Simulation summary

## reaction Si2Cl6* → SiCl2SiCl3* + Cl* on Ni/Si-terminated NiSi(111) with 1.9 dmap (1-dimethylamino-2-propoxide) per nm² preadsorbed, 1.54 nm² cell, dmap: 1-dimethylamino-2-propoxide
rev-vdW-DF2 results
remark: this method missed its lab check on clean surfaces' barriers; the layer has a lower arrangement that the search missed; the saddle is mainly another motion than the bond's breaking
Ea from the adsorbed reactant: 0.49 eV
transition-state energy referenced to the vapor-phase reactant: -0.08 eV

## bond-breaking step MoF6* → MoF5* + F* on fluorine-precovered molybdenum (321), 10.8 F nm⁻², 1.11 nm² surface supercell
RPBE//rev-vdW-DF2 results
remark: any barrier to entering the layer is left out
transition-state energy referenced to the vapor-phase reactant: 0.47 eV

## Fe_6/SiO2(101) (α-cristobalite, 2.4 OSiMe3 nm⁻², 2.4 OH nm⁻²), lowest-energy non-flat-lying structure
r²SCAN+rVV10 results
remark: may include a change of the surface itself; an atom lies within the surface
shortest intracluster Fe–Fe distance: 2.30 Å
shortest bond length to surface H: 2.09 Å
net Bader charge of the cluster: 0.29 e
total Hirshfeld spin moment of the cluster: 19.5 μB
cluster–substrate binding energy excluding the relaxation of the detached cluster (positive = bound): 1.34 eV

## wurtzite AlN (P6_3mc), Ga_{Al}–Si_{Al}, charge +1, atom: N with 1 Si at 1.77 Å, 2 Al at 1.93 to 1.94 Å and 1 Ga at 2.00 Å, 1.8 Å from the defect
HSE06 ΔSCF on r²SCAN geometries results
remark: such values missed their lab check
N 1s core-level shift relative to the perfect crystal: 1.24 eV